Crystal; Space group; Case; Functional; Remark; Result
Ag₃AuSeS; #199; Sr replacing Ag, site 12b at 0.86 0 0.25, in the growth that favours it most; r2SCAN with HSE06 band edges; -; formation energy with the Fermi level at midgap 0.92 eV
Sc2MgZr; P4/mmm; (001) surface, ending in Mg over Sc; DFT (r2SCAN); -; WF 3.09 eV
Al₄TiO₈; #12; Ga replacing Ti; r2SCAN with HSE06 band edges; further charges may be stable; full width at half maximum of the emission band at 300 K for electron capture at charge 0 0.76 eV
Bi₀.₂₅Sc₀.₇₅FeO₃; #161; disordered solid solution; r2SCAN+U; -; volume 11.3 Å3/atom